Relaxed structures from a DFT study of interstitial H near the interface of HfO2 on In-terminated InAs(001)

They can include metastable forms and reference structures, such as a clean host or a free molecule. Learned potentials proposed many of the starting structures, and made any amorphous part.

A periodic cell (As40H3Hf42In48O95, charge +1), relaxed in HSE06:
228
Lattice="12.2171 0 0 0 12.2171 0 -0.5656 0.4822 28.2393" pbc="T T T"
O 0.883 0.738 0.045
In 12.033 2.759 0.241
In 5.904 3.282 0.212
In 8.618 6.88 0.407
In 9.308 11.886 0.451
In 2.867 0.114 0.718
In 2.743 6.53 0.771
As 10.675 7.951 1.601
As 1.212 4.62 1.726
As 7.387 4.892 1.719
As 7.37 10.776 1.791
As 10.385 1.603 1.857
As 4.572 1.674 1.912
As 4.529 8.027 1.868
As 1.318 10.701 2.035
In 2.899 3.214 3.237
In 11.896 6.213 3.196
In 9.057 9.281 3.225
In 8.866 3.277 3.266
In 5.897 6.33 3.349
In 5.976 0.109 3.416
In 12.011 0.129 3.373
In 2.903 9.277 3.499
As 1.367 1.696 4.82
As 10.453 4.714 4.824
As 4.359 4.752 4.821
As 1.261 7.685 4.821
As 7.538 7.795 4.81
As 7.456 1.708 4.886
As 10.453 10.833 4.874
As 4.429 10.848 4.969
In 12.035 3.204 6.33
In 2.747 6.165 6.335
In 11.984 9.252 6.337
In 6.08 9.354 6.337
In 2.871 0.199 6.392
In 8.967 0.159 6.404
In 5.883 3.228 6.357
In 8.962 6.24 6.373
As 4.612 7.561 7.66
As 4.34 1.747 7.924
As 10.52 1.686 7.883
As 7.414 4.74 7.901
As 10.469 7.772 7.909
As 1.3 10.835 7.851
As 1.263 4.737 7.963
As 7.488 10.841 7.988
H 3.788 8.543 8.487
In 5.861 0.178 9.376
In 8.988 3.226 9.36
In 11.981 12.335 9.402
In 2.814 3.243 9.482
In 5.947 6.218 9.522
In 11.956 6.29 9.479
In 9.003 9.263 9.511
In 2.514 9.625 9.811
As 7.439 1.704 10.82
As 1.266 1.659 10.921
As 4.289 4.828 11.022
As 10.395 4.783 10.979
As 10.636 10.707 11.002
As 4.449 10.848 11.017
As 1.246 7.779 11.121
As 7.413 7.782 11.053
In 8.913 12.245 12.21
In 5.978 3.297 12.328
In 11.913 3.183 12.399
In 2.821 12.39 12.434
In 8.903 6.259 12.627
In 2.807 6.331 12.69
In 5.965 9.327 12.654
In -0.077 9.356 12.837
As 4.504 1.682 13.706
As 10.209 1.674 13.735
As 1.238 4.583 14.016
As 7.733 10.772 13.972
As 7.33 4.676 14.138
As 10.549 7.631 14.197
As 4.292 7.952 14.203
As 1.496 11.058 14.254
In 6.012 12.341 15.133
In 11.794 0.423 15.325
In 3.084 3.175 15.255
In 8.529 2.718 15.509
In 11.53 5.526 15.523
In 5.596 6.085 15.505
In 9.458 9.366 15.825
In 3.227 9.733 15.969
O 11.078 10.783 16.045
O 10.087 4.125 16.118
O 3.909 4.917 16.063
O 5.132 10.82 16.229
O 6.687 1.692 16.438
O 2.696 1.72 16.604
O -0.158 1.972 16.796
H 8.138 9.334 16.92
O 9.415 1.708 17.192
O 1.569 9.265 17.316
O 5.627 6.331 17.642
O 10.868 8.368 17.559
O 11.785 5.377 17.686
O 8.436 6.551 17.656
Hf 10.707 3.225 17.831
O 4.126 9.059 17.815
Hf -0.254 10.131 17.755
Hf 1.447 1.692 18.036
Hf 3.867 5.302 18.078
Hf 5.678 10.369 18.188
Hf 5.843 1.824 18.278
O 4.697 3.369 18.304
O 0.786 11.94 18.303
Hf 10.237 6.719 18.506
O 7.532 11.397 18.53
O 4.915 12.294 18.497
O 2.281 3.929 18.554
O 10.112 10.894 18.608
O 2.294 6.546 18.695
Hf 9.075 0.498 18.806
Hf 7.084 6.813 19.001
O 6.906 8.888 19.007
O 9.745 4.595 19.141
Hf 2.58 8.682 19.096
O 0.109 3.092 19.199
O 7.559 2.035 19.265
Hf 0.773 5.166 19.444
O 10.03 2.127 19.644
O 2.606 1.309 19.678
O 0.464 9.612 19.681
Hf 8.634 9.966 19.733
O 2.895 10.602 19.758
O 9.019 7.782 19.864
O 4.358 5.132 20.047
O 11.753 6.866 19.968
O 7.241 5.083 20.081
Hf 3.482 3.229 20.227
O 4.327 7.926 20.192
O 5.332 10.465 20.244
Hf 8.467 3.508 20.322
O 5.056 1.901 20.418
Hf 1.218 11.493 20.423
Hf 4.234 12.139 20.459
O 11.734 12.527 20.587
O 9.005 11.849 20.737
O 2.141 4.907 20.989
Hf 11.534 2.378 21.109
O 1.831 7.857 21.109
O 10.217 9.534 21.242
Hf -0.065 8.416 21.274
O -0.292 4.541 21.391
Hf 3.459 6.516 21.421
O 6.875 7.311 21.472
Hf 5.611 8.913 21.501
O 7.668 9.77 21.7
O 1.214 2.525 21.846
O 2.64 12.177 21.825
O 5.795 12.355 21.91
O 9.723 3.244 21.985
O 6.97 3.296 22.024
O 8.875 5.86 22.049
Hf 8.869 7.958 22.017
Hf 10.564 11.512 22.092
O 0.392 10.447 22.172
O 3.726 2.904 22.267
Hf 6.899 5.312 22.331
O 4.995 5.616 22.519
Hf 5.509 1.969 22.598
O 11.164 1.17 22.707
O 10.853 7.45 22.654
Hf 10.557 5.097 22.811
O 4.224 8.061 22.78
Hf 1.413 4.466 22.882
Hf 2.321 1.46 23.227
O 5.579 10.107 23.233
Hf 7.139 11.414 23.174
O 2.725 5.887 23.31
O 9.025 12.252 23.415
O 0.08 5.63 23.83
Hf 9.83 1.945 23.989
O 8.602 8.064 23.977
O 4.083 1.061 24.098
O 6.697 1.07 24.088
O 11.082 3.516 24.13
O 10.84 10.63 24.055
O 1.886 3.167 24.323
O 6.868 5.346 24.344
O 1.018 0.427 24.357
Hf 4.516 6.154 24.429
Hf 0.72 10.598 24.386
Hf 4.26 9.257 24.56
O 9.83 5.741 24.683
O 0.377 8.593 24.708
O 2.742 10.584 24.716
Hf 10.587 7.831 24.807
O 8.382 3.022 24.899
O 7.748 10.537 24.97
O 5.755 7.821 25.064
O 3.186 7.655 25.265
O 4.131 4.55 25.42
O 10.633 0.945 25.529
Hf 11.584 4.814 25.714
Hf 7.476 8.58 25.723
Hf 9.604 11.202 25.662
Hf 8.254 4.874 25.88
Hf 7.002 1.821 25.957
O 9.692 9.132 26.042
Hf 3.907 12.25 25.997
Hf 1.344 7.377 26.108
O 5.036 10.434 26.06
O 1.372 5.346 26.184
O 11.531 6.822 26.247
Hf 0.34 1.011 26.296
Hf 2.541 3.679 26.291
O 0.231 11.117 26.332
O 2.426 1.444 26.503
O 0.267 3.13 26.578
O 8.091 6.755 26.622
O 8.222 0.491 26.66
O 5.283 1.245 26.686
O 6.903 3.638 26.972
O 10.037 4.34 26.969
H 2.889 6.715 27.425
O 6.919 8.894 27.667
O 10.089 11.168 27.677
O 1.002 8.449 27.758
O 3.51 11.49 27.864
O 3.392 4.064 27.986
In -0.388 10.03 28.179
In 5.184 10.111 28.211

A periodic cell (As40H3Hf42In48O95, net moment 1 μB), relaxed in HSE06:
228
Lattice="12.2171 0 0 0 12.2171 0 -0.5656 0.4822 28.2393" pbc="T T T"
O 0.896 0.747 0.05
In 5.898 3.288 0.224
In 12.047 2.763 0.257
In 8.606 6.888 0.416
In 9.297 11.893 0.451
In 2.86 0.109 0.754
In 2.733 6.543 0.773
As 10.657 7.962 1.615
As 1.205 4.636 1.731
As 7.371 4.902 1.724
As 10.373 1.612 1.848
As 7.358 10.789 1.79
As 4.563 1.69 1.928
As 4.517 8.034 1.871
As 1.302 10.688 2.039
In 11.89 6.227 3.214
In 9.026 9.286 3.245
In 2.895 3.246 3.258
In 8.853 3.286 3.269
In 5.969 0.117 3.429
In 11.989 0.12 3.364
In 5.88 6.333 3.364
In 2.895 9.279 3.518
As 1.357 1.689 4.78
As 10.435 4.721 4.822
As 1.269 7.674 4.836
As 7.492 7.813 4.826
As 7.449 1.719 4.893
As 4.339 4.784 4.854
As 10.436 10.837 4.875
As 4.428 10.854 4.969
In 12.026 3.176 6.292
In 12.008 9.277 6.329
In 2.846 0.202 6.374
In 8.954 0.16 6.416
In 5.868 3.238 6.367
In 2.798 6.244 6.424
In 8.927 6.249 6.364
In 5.995 9.309 6.401
As 1.324 10.835 7.841
As 4.331 1.738 7.922
As 10.523 1.682 7.88
As 1.247 4.696 7.902
As 7.377 4.77 7.907
As 4.411 7.794 7.862
As 10.444 7.791 7.873
As 7.464 10.838 7.975
In 8.967 3.232 9.337
In 2.938 9.399 9.346
In 5.857 0.168 9.396
In 11.877 6.212 9.384
In 11.999 12.307 9.391
In 2.809 3.253 9.475
In 5.858 6.287 9.473
In 8.993 9.279 9.502
H 2.505 6.557 9.842
As 1.612 7.494 10.684
As 7.47 1.681 10.813
As 1.263 1.659 10.91
As 4.32 4.801 11.039
As 10.368 4.773 10.978
As 7.41 7.768 11.032
As 10.693 10.655 10.985
As 4.409 10.829 10.981
In 8.982 12.222 12.169
In 6.022 3.283 12.311
In 11.912 3.183 12.382
In 2.824 12.379 12.401
In 8.905 6.28 12.633
In 5.946 9.329 12.588
In 2.815 6.285 12.738
In 0.101 9.339 12.837
As 4.512 1.685 13.676
As 10.215 1.669 13.733
As 7.712 10.795 13.917
As 1.211 4.571 14.041
As 7.334 4.678 14.138
As 10.573 7.638 14.188
As 4.286 7.973 14.198
As 1.553 11.142 14.321
In 6.008 12.358 15.122
In 3.091 3.166 15.238
In 11.812 0.452 15.338
In 8.531 2.717 15.506
In 11.491 5.541 15.53
In 5.589 6.092 15.49
In 9.4 9.46 15.686
In 3.236 9.771 15.972
O 11.064 10.803 16.037
O 10.07 4.123 16.135
O 3.908 4.915 16.057
O 5.172 10.825 16.233
O 6.69 1.694 16.442
O 2.719 1.737 16.621
O -0.149 2.006 16.806
H 8.222 9.332 16.937
O 9.423 1.704 17.196
O 1.567 9.277 17.319
O 5.62 6.341 17.637
O 10.905 8.362 17.597
O 11.776 5.374 17.697
O 8.434 6.546 17.666
Hf -0.276 10.12 17.738
Hf 10.704 3.232 17.842
O 4.123 9.081 17.816
Hf 1.454 1.705 18.038
Hf 3.863 5.31 18.069
Hf 5.684 10.378 18.19
Hf 5.841 1.831 18.277
O 4.703 3.382 18.31
O 0.786 11.958 18.312
Hf 10.237 6.731 18.511
O 7.535 11.404 18.536
O 4.913 12.302 18.5
O 2.281 3.938 18.556
O 10.118 10.908 18.618
O 2.291 6.555 18.693
Hf 9.078 0.505 18.809
Hf 7.077 6.817 18.997
O 6.908 8.894 19.003
Hf 2.571 8.696 19.088
O 0.109 3.101 19.214
O 9.742 4.598 19.157
O 7.557 2.043 19.264
Hf 0.769 5.172 19.445
O 2.611 1.327 19.683
O 10.026 2.132 19.652
O 0.461 9.624 19.68
Hf 8.639 9.971 19.729
O 2.894 10.611 19.763
O 9.015 7.79 19.869
O 4.354 5.148 20.042
O 11.751 6.866 19.981
O 7.233 5.09 20.086
Hf 3.487 3.242 20.225
O 4.325 7.938 20.192
O 5.333 10.475 20.248
Hf 8.462 3.516 20.327
O 5.058 1.91 20.421
Hf 1.209 11.502 20.41
Hf 4.23 12.147 20.461
O 11.728 12.537 20.597
O 9 11.854 20.745
O 2.139 4.913 20.99
Hf 11.529 2.389 21.116
O 1.827 7.869 21.108
O 10.213 9.542 21.243
Hf -0.069 8.427 21.271
O -0.295 4.549 21.401
Hf 3.454 6.528 21.417
O 6.87 7.32 21.477
Hf 5.606 8.922 21.502
O 7.664 9.777 21.701
O 2.632 12.188 21.823
O 1.205 2.533 21.855
O 5.791 12.362 21.912
O 6.964 3.305 22.03
O 9.717 3.254 21.99
Hf 8.864 7.968 22.018
O 8.87 5.869 22.053
Hf 10.561 11.521 22.094
O 0.385 10.454 22.174
O 3.721 2.913 22.267
Hf 6.893 5.322 22.334
O 4.988 5.624 22.516
Hf 5.503 1.975 22.599
O 11.155 1.179 22.714
O 10.848 7.46 22.657
Hf 10.551 5.107 22.815
O 4.22 8.07 22.782
Hf 1.409 4.476 22.883
Hf 2.316 1.466 23.228
O 5.574 10.117 23.236
Hf 7.137 11.42 23.172
O 2.719 5.9 23.308
O 9.021 12.258 23.426
O 0.074 5.638 23.835
Hf 9.825 1.953 23.997
O 8.597 8.073 23.979
O 4.08 1.069 24.097
O 6.694 1.078 24.088
O 11.073 3.525 24.136
O 10.834 10.634 24.057
O 1.881 3.177 24.322
O 6.857 5.359 24.346
O 1.009 0.434 24.355
Hf 4.511 6.165 24.425
Hf 0.713 10.605 24.386
Hf 4.255 9.267 24.563
O 9.822 5.752 24.684
O 0.372 8.6 24.708
O 2.736 10.594 24.715
Hf 10.582 7.841 24.807
O 8.373 3.033 24.898
O 7.74 10.544 24.971
O 5.749 7.831 25.066
O 3.18 7.664 25.265
O 4.122 4.561 25.414
O 10.63 0.954 25.534
Hf 11.573 4.822 25.72
Hf 7.471 8.587 25.729
Hf 9.597 11.212 25.662
Hf 8.248 4.882 25.887
Hf 6.995 1.831 25.957
O 9.686 9.141 26.044
Hf 3.898 12.26 26.003
Hf 1.339 7.382 26.108
O 5.024 10.44 26.068
O 1.362 5.352 26.188
O 11.524 6.831 26.248
Hf 0.341 1.016 26.301
Hf 2.534 3.687 26.29
O 0.225 11.124 26.332
O 2.42 1.459 26.484
O 0.255 3.136 26.581
O 8.083 6.763 26.626
O 8.216 0.501 26.655
O 5.278 1.251 26.686
O 6.895 3.646 26.973
O 10.022 4.353 26.967
H 2.876 6.724 27.425
O 6.912 8.903 27.668
O 10.082 11.179 27.675
O 0.992 8.457 27.753
O 3.498 11.507 27.867
O 3.39 4.072 27.98
In -0.403 10.032 28.183
In 5.172 10.117 28.221

A periodic cell (As40H3Hf42In48O95, charge -1), relaxed in HSE06:
228
Lattice="12.2171 0 0 0 12.2171 0 -0.5656 0.4822 28.2393" pbc="T T T"
O 0.905 0.742 0.044
In 5.902 3.28 0.237
In 12.057 2.757 0.261
In 8.611 6.888 0.415
In 9.3 11.892 0.457
In 2.864 0.103 0.763
In 2.736 6.542 0.783
As 10.652 7.964 1.627
As 1.21 4.629 1.734
As 7.381 4.901 1.725
As 7.359 10.785 1.792
As 10.381 1.61 1.854
As 4.564 1.681 1.939
As 4.526 8.032 1.876
As 1.303 10.691 2.049
In 11.895 6.223 3.221
In 2.89 3.233 3.277
In 8.861 3.286 3.281
In 9.015 9.282 3.27
In 5.975 0.108 3.444
In 11.996 0.127 3.391
In 5.899 6.335 3.379
In 2.897 9.278 3.526
As 1.358 1.692 4.821
As 10.436 4.728 4.832
As 4.352 4.776 4.843
As 1.27 7.674 4.831
As 7.458 1.714 4.894
As 7.488 7.815 4.869
As 10.441 10.832 4.883
As 4.426 10.85 4.982
In 12.026 3.206 6.33
In 11.998 9.259 6.349
In 2.858 0.195 6.418
In 8.965 0.16 6.428
In 5.862 3.22 6.374
In 2.805 6.234 6.405
In 8.967 6.274 6.409
In 5.964 9.305 6.45
As 10.533 1.675 7.9
As 4.328 1.754 7.946
As 1.268 4.739 7.911
As 7.385 4.763 7.883
As 4.374 7.764 7.901
As 10.525 7.751 7.939
As 1.351 10.777 7.851
As 7.478 10.831 7.983
In 8.952 3.232 9.343
In 5.857 0.163 9.393
In 2.871 9.29 9.447
In 12.014 12.252 9.378
In 2.751 3.273 9.528
In 5.874 6.265 9.466
In 9.009 9.246 9.495
In -0.184 6.23 9.567
As 7.446 1.692 10.82
As 1.311 1.533 10.885
H 1.195 4.64 10.955
As 4.317 4.817 11.019
As 10.293 4.815 10.957
As 7.4 7.77 11.025
As 10.618 10.704 11.001
As 4.438 10.782 10.956
As 1.334 7.845 11.05
In 0.093 3.552 12.055
In 9.035 12.366 12.244
In 6 3.299 12.317
In 2.841 12.281 12.39
In 2.775 6.317 12.636
In 8.865 6.274 12.63
In 5.969 9.337 12.591
In -0.02 9.354 12.755
As 10.369 1.883 13.621
As 4.481 1.664 13.653
As 7.715 10.857 13.893
As 1.273 4.65 14.122
As 7.33 4.668 14.155
As 10.548 7.669 14.161
As 4.307 7.954 14.168
As 1.493 11.045 14.256
In 5.985 12.367 15.12
In 11.765 0.462 15.247
In 3.101 3.157 15.239
In 8.603 2.676 15.426
In 11.488 5.558 15.512
In 5.592 6.093 15.485
In 9.364 9.525 15.614
In 3.237 9.715 15.931
O 11.05 10.825 16.03
O 10.077 4.141 16.134
O 3.946 4.887 16.076
O 5.15 10.821 16.225
O 6.678 1.68 16.443
O 2.724 1.717 16.616
O -0.157 1.981 16.796
H 8.26 9.306 16.921
O 9.416 1.707 17.187
O 1.571 9.275 17.308
O 5.626 6.341 17.645
O 10.93 8.353 17.611
O 11.779 5.381 17.697
O 8.443 6.543 17.665
Hf -0.281 10.118 17.717
Hf 10.706 3.226 17.822
O 4.124 9.067 17.809
Hf 1.446 1.687 18.02
Hf 3.876 5.301 18.071
Hf 5.676 10.371 18.175
Hf 5.844 1.82 18.263
O 4.702 3.37 18.325
O 0.792 11.946 18.312
Hf 10.247 6.729 18.506
O 7.534 11.398 18.524
O 4.912 12.294 18.499
O 2.283 3.933 18.552
O 10.119 10.905 18.613
O 2.298 6.55 18.692
Hf 9.075 0.503 18.792
Hf 7.086 6.816 18.992
O 6.913 8.891 18.986
Hf 2.57 8.691 19.073
O 0.108 3.096 19.203
O 9.744 4.586 19.154
O 7.553 2.032 19.264
Hf 0.772 5.165 19.43
O 10.027 2.121 19.646
O 2.601 1.312 19.677
O 0.461 9.622 19.67
Hf 8.639 9.969 19.717
O 2.899 10.599 19.764
O 9.018 7.79 19.869
O 4.354 5.135 20.05
O 11.753 6.856 19.988
O 7.238 5.087 20.087
Hf 3.48 3.229 20.221
O 4.328 7.931 20.192
O 5.338 10.466 20.242
Hf 8.463 3.507 20.316
O 5.048 1.897 20.43
Hf 1.213 11.501 20.395
Hf 4.233 12.136 20.457
O 11.73 12.531 20.595
O 9.001 11.85 20.736
O 2.135 4.91 20.986
Hf 11.528 2.386 21.104
O 1.829 7.867 21.103
O 10.214 9.542 21.24
Hf -0.067 8.426 21.259
O -0.296 4.539 21.4
Hf 3.451 6.522 21.409
O 6.872 7.319 21.474
Hf 5.605 8.916 21.499
O 7.664 9.775 21.698
O 1.208 2.527 21.846
O 2.635 12.183 21.82
O 5.793 12.353 21.911
O 6.959 3.3 22.028
O 9.713 3.252 21.984
Hf 8.867 7.969 22.013
O 8.87 5.871 22.055
Hf 10.562 11.518 22.084
O 0.385 10.451 22.171
O 3.719 2.914 22.269
Hf 6.895 5.318 22.325
O 4.991 5.63 22.513
Hf 5.499 1.97 22.593
O 11.154 1.18 22.707
O 10.85 7.462 22.656
Hf 10.552 5.104 22.81
O 4.216 8.069 22.782
Hf 1.409 4.47 22.875
Hf 2.315 1.461 23.221
O 5.576 10.111 23.238
Hf 7.139 11.416 23.167
O 2.719 5.895 23.302
O 9.021 12.255 23.417
O 0.074 5.632 23.831
Hf 9.823 1.949 23.989
O 8.598 8.074 23.977
O 4.079 1.062 24.091
O 6.694 1.074 24.085
O 11.067 3.523 24.134
O 10.833 10.631 24.054
O 1.007 0.429 24.349
O 1.875 3.171 24.317
O 6.86 5.354 24.34
Hf 4.51 6.163 24.419
Hf 0.711 10.601 24.378
Hf 4.254 9.263 24.561
O 9.823 5.752 24.681
O 0.374 8.597 24.712
O 2.734 10.59 24.713
Hf 10.583 7.838 24.803
O 8.373 3.029 24.896
O 7.743 10.543 24.972
O 5.748 7.827 25.065
O 3.178 7.661 25.265
O 4.12 4.557 25.404
O 10.631 0.951 25.528
Hf 11.572 4.818 25.717
Hf 7.471 8.585 25.726
Hf 9.6 11.209 25.662
Hf 8.247 4.879 25.883
Hf 6.996 1.827 25.954
O 9.687 9.138 26.042
Hf 3.897 12.257 26
Hf 1.337 7.38 26.114
O 5.022 10.435 26.068
O 1.363 5.349 26.187
O 11.524 6.828 26.246
Hf 0.343 1.012 26.296
Hf 2.536 3.682 26.284
O 0.222 11.121 26.329
O 2.421 1.458 26.47
O 0.254 3.132 26.578
O 8.083 6.761 26.623
O 8.218 0.5 26.658
O 5.279 1.246 26.682
O 6.895 3.642 26.971
O 10.021 4.352 26.961
H 2.872 6.72 27.431
O 6.914 8.901 27.664
O 10.083 11.178 27.675
O 0.991 8.455 27.759
O 3.495 11.506 27.864
O 3.398 4.058 27.971
In -0.403 10.034 28.193
In 5.173 10.114 28.223

A periodic cell (As40H3Hf42In48O95, charge -1), relaxed in HSE06:
228
Lattice="12.2171 0 0 0 12.2171 0 -0.5656 0.4822 28.2393" pbc="T T T"
O 0.933 0.734 0.053
In 5.911 3.272 0.246
In 12.097 2.746 0.284
In 8.62 6.88 0.422
In 9.307 11.89 0.46
In 2.872 0.077 0.794
In 2.743 6.541 0.783
As 10.665 7.953 1.631
As 7.392 4.893 1.732
As 10.392 1.608 1.85
As 1.226 4.631 1.751
As 7.365 10.784 1.793
As 4.572 1.672 1.944
As 4.527 8.028 1.881
As 1.304 10.667 2.066
In 11.913 6.229 3.244
In 2.916 3.238 3.287
In 8.877 3.282 3.289
In 9.03 9.284 3.266
In 11.995 0.118 3.392
In 5.895 6.321 3.378
In 5.98 0.102 3.454
In 2.901 9.256 3.551
As 1.366 1.691 4.801
As 10.455 4.717 4.846
As 7.491 7.811 4.843
As 7.465 1.712 4.901
As 4.358 4.78 4.865
As 1.277 7.663 4.873
As 10.442 10.833 4.884
As 4.436 10.839 4.993
In 12.033 3.167 6.343
In 2.857 0.201 6.402
In 8.968 0.155 6.433
In 5.885 3.232 6.384
In 8.93 6.244 6.387
In 12.01 9.275 6.379
In 2.809 6.231 6.471
In 6.002 9.303 6.451
As 4.375 1.709 7.939
As 10.517 1.677 7.914
As 1.316 4.641 7.933
As 7.41 4.74 7.925
As 4.453 7.741 7.889
As 10.422 7.797 7.883
As 1.322 10.856 7.852
As 7.483 10.84 8.002
H 1.349 7.758 8.271
In 0.074 6.565 9.265
In 2.67 9.086 9.288
In 9.049 3.294 9.402
In 5.843 12.329 9.446
In 12.026 12.32 9.409
In 2.844 3.197 9.496
In 5.908 6.264 9.485
In 8.989 9.257 9.523
As 7.464 1.714 10.792
As 10.554 4.921 10.851
As 4.328 10.691 10.87
As 1.277 1.648 10.951
As 4.304 4.821 11.03
As 10.666 10.686 11.004
As 7.422 7.754 11.064
As 1.351 7.843 11.23
In 8.969 12.279 12.168
In 11.909 3.249 12.339
In 5.997 3.282 12.314
In 2.854 12.284 12.344
In 5.913 9.349 12.548
In 8.988 6.226 12.557
In 2.818 6.313 12.728
In -0.027 9.354 12.861
As 4.484 1.65 13.651
As 10.248 1.699 13.72
As 7.689 10.822 13.887
As 1.235 4.572 14.04
As 7.366 4.672 14.111
As 10.534 7.66 14.204
As 4.343 7.943 14.213
As 1.53 11.073 14.266
In 5.989 12.361 15.118
In 3.091 3.148 15.223
In 11.831 0.431 15.301
In 8.549 2.724 15.483
In 11.523 5.554 15.519
In 5.631 6.066 15.494
In 9.349 9.519 15.631
In 3.244 9.716 15.946
O 11.054 10.807 16.037
O 10.096 4.133 16.126
O 3.947 4.879 16.061
O 5.159 10.821 16.234
O 6.681 1.685 16.444
O 2.72 1.72 16.615
O -0.151 1.973 16.802
H 8.25 9.338 16.946
O 9.411 1.716 17.193
O 1.575 9.268 17.314
O 5.634 6.321 17.648
O 10.93 8.347 17.619
O 11.789 5.372 17.698
O 8.442 6.538 17.671
Hf -0.277 10.106 17.727
Hf 10.714 3.226 17.826
O 4.131 9.064 17.817
Hf 1.457 1.689 18.032
Hf 3.876 5.29 18.063
Hf 5.683 10.368 18.183
Hf 5.848 1.814 18.274
O 4.708 3.363 18.323
O 0.796 11.944 18.313
Hf 10.247 6.721 18.511
O 7.538 11.399 18.533
O 4.915 12.289 18.504
O 2.288 3.924 18.554
O 10.123 10.903 18.617
O 2.303 6.542 18.689
Hf 9.083 0.5 18.801
Hf 7.087 6.81 19.002
O 6.916 8.887 18.997
Hf 2.577 8.684 19.081
O 0.114 3.092 19.207
O 9.749 4.582 19.151
O 7.559 2.029 19.27
Hf 0.778 5.162 19.438
O 10.035 2.119 19.649
O 2.612 1.31 19.681
O 0.466 9.616 19.676
Hf 8.645 9.965 19.724
O 2.903 10.594 19.768
O 9.023 7.784 19.872
O 4.359 5.133 20.043
O 11.758 6.851 19.989
O 7.244 5.08 20.09
Hf 3.489 3.228 20.226
O 4.335 7.926 20.195
O 5.342 10.463 20.248
Hf 8.47 3.503 20.322
O 5.058 1.894 20.431
Hf 1.217 11.493 20.401
Hf 4.237 12.132 20.465
O 11.736 12.527 20.599
O 9.008 11.847 20.74
O 2.144 4.904 20.988
Hf 11.534 2.381 21.111
O 1.835 7.859 21.104
O 10.219 9.537 21.242
Hf -0.061 8.42 21.266
O -0.288 4.536 21.402
Hf 3.46 6.516 21.412
O 6.878 7.313 21.477
Hf 5.613 8.912 21.504
O 7.671 9.771 21.702
O 1.214 2.522 21.85
O 2.638 12.179 21.824
O 5.799 12.349 21.916
O 9.722 3.249 21.987
O 6.968 3.295 22.032
Hf 8.873 7.963 22.018
O 8.877 5.865 22.056
Hf 10.568 11.514 22.091
O 0.391 10.444 22.173
O 3.726 2.908 22.271
Hf 6.903 5.311 22.334
O 4.997 5.619 22.51
Hf 5.506 1.965 22.599
O 11.158 1.176 22.711
O 10.856 7.456 22.658
Hf 10.558 5.099 22.816
O 4.227 8.06 22.785
Hf 1.415 4.468 22.88
Hf 2.32 1.456 23.229
O 5.582 10.105 23.241
Hf 7.144 11.411 23.176
O 2.727 5.891 23.303
O 9.028 12.25 23.422
O 0.08 5.627 23.836
Hf 9.832 1.942 24
O 8.604 8.069 23.98
O 4.087 1.057 24.091
O 6.7 1.068 24.09
O 11.074 3.518 24.138
O 10.839 10.626 24.058
O 1.879 3.168 24.32
O 6.858 5.353 24.344
O 1.009 0.422 24.35
Hf 4.522 6.157 24.42
Hf 0.717 10.594 24.386
Hf 4.261 9.257 24.567
O 9.828 5.748 24.682
O 0.379 8.59 24.712
O 2.741 10.584 24.716
Hf 10.588 7.832 24.808
O 8.377 3.025 24.896
O 7.749 10.538 24.977
O 5.756 7.823 25.07
O 3.185 7.653 25.266
O 4.126 4.55 25.401
O 10.641 0.944 25.534
Hf 11.574 4.811 25.725
Hf 7.478 8.579 25.734
Hf 9.608 11.203 25.669
Hf 8.256 4.873 25.893
Hf 7.003 1.823 25.959
O 9.694 9.133 26.046
Hf 3.903 12.252 26.006
Hf 1.345 7.37 26.114
O 5.027 10.428 26.074
O 1.367 5.339 26.192
O 11.53 6.821 26.249
Hf 0.356 1.005 26.304
Hf 2.546 3.677 26.286
O 0.23 11.114 26.334
O 2.429 1.457 26.455
O 0.256 3.124 26.587
O 8.09 6.756 26.626
O 8.227 0.496 26.658
O 5.287 1.238 26.684
O 6.902 3.635 26.976
O 10.019 4.353 26.959
H 2.878 6.712 27.431
O 6.922 8.894 27.671
O 10.091 11.174 27.68
O 0.999 8.449 27.756
O 3.497 11.503 27.867
O 3.41 4.053 27.97
In -0.398 10.022 28.201
In 5.179 10.108 28.23
